Simulation summary

Formula, Symmetry, System, Theory, Remark, Result
ordered Cd0.5Zn0.5O, No. 8, "neutral point defect V_Zn (site 3 of 4), supercell of 32 atoms", BEEF-vdW, "doubtful: the moment doesn't fit the electron count, so bands are partly filled on this k-mesh", computed widest band gap in the vicinity of the Fermi level 0.369 eV; computed HOMO-LUMO gap 0.000 eV
Pd2Sc3Mg, No. 123, -, MACE-MPA-0 (machine-learned potential), -, ΔH_f -0.61 eV atom⁻¹
Mo3Ti4(001), No. 12, film thickness 10.4 Å, r²SCAN, -, surface formation energy 2.54 J m-2
Ag2Cu2PdNi7, No. 1, -, MACE-MPA-0 (machine-learned potential), -, average volume per atom 12.6 Å³/atom
Al4ZnIr5, No. 123, "point defect Ga_Al (8-fold site), 1/16 substitution", PBEsol, -, DOS within ~0.4 eV of E_F 0.166 states/eV per atom
Ti4ZrHfN6, No. 156, "neutral point defect V_Zr, supercell of 48 atoms", HSE12s, -, DOS within ~0.4 eV of E_F 0.306 states/eV per atom
Y2CaAs2, No. 127, -, HSE06, -, DOS within ~0.2 eV of E_F 0.142 states/eV per atom
3R graphite (carbon), -, "point defect Ge_C, 1/50 substitution", rVV10, -, substitution energy E_sub 5.56 eV
Sn3K2Te5, No. 12, -, BEEF-vdW, doubtful: the gap is so narrow that the bands may be crossed or inverted, computed lowest direct band-gap energy E_dir 0.322 eV
VCo2B4, Immm, -, HISS, -, average volume per atom 7.4 Å³/atom
NiPd5(101), No. 123, film thickness 5.3 Å, WC, doubtful: it includes the strain energy of another functional's geometry, surface formation energy 2.13 J m-2
β-sodium tetrahydridoborate, No. 137, "point defect Ga_B, 1/8 substitution", DD-r²SCANH, -, computed widest band gap in the vicinity of the Fermi level 8.776 eV; computed HOMO-LUMO gap 8.776 eV
pyrite-type palladium diselenide, -, "point defect Sb_Pd, 1/8 substitution", r²SCAN, -, cell length a 6.331 Å; average distance from the dopant site to its 6 nearest neighbors 2.885 Å; ΔV/V (per-atom volumes) 4.594 %
ordered MoS0.5SeTe0.5, -, "neutral point defect V_Se (site 1 of 2) in a sheet, supercell of 36 atoms", mBEEF, doubtful, electron affinity 4.08 eV
LiFePb2O6, R3, "neutral Pb vacancy (site 2 of 2), 40-atom cell", AM05, -, DOS within ~0.4 eV of E_F 0.236 states/eV per atom; near-E_F spin polarization -80.01 %; net spin magnetic moment per cell 8.085 Bohr magnetons; maximum atom-resolved spin moment 1.762 Bohr magnetons
Pd2ZrSi2(010), No. 36, film thickness 16.8 Å, HSE12s, -, work function 4.29 eV
PtHfSr2O6, No. 12, "neutral point defect V_Sr, supercell of 30 atoms", HSE06, doubtful, net spin magnetic moment per cell 2 Bohr magnetons
Rb2CdCl2Br2, I4/mmm, "(001) surface, 8.4 Å film", r²SCAN, -, electron affinity 2.68 eV
CdSbO2Cl, No. 11, -, PBEsol, -, conduction-band effective mass 0.74 m_0
Zr4Mg3(0001), No. 176, film thickness 5.0 Å, HSE06, -, DOS within ~0.2 eV of E_F 0.930 states/eV per atom
AgPdSc2, No. 225, -, r²SCAN, -, computed E_gap 0.00 eV
MgPt2Ga, P63/mmc, -, rev-vdW-DF2, doubtful: it includes the strain energy of another functional's geometry, ΔH_f -0.64 eV atom⁻¹
PdK2H6, No. 225, -, r²SCAN, -, ΔH_f -0.29 eV atom⁻¹
AlGa2La4, No. 166, "point defect Sn_Ga, 1/8 substitution", r²SCAN, -, DOS within ~0.4 eV of E_F 0.878 states/eV per atom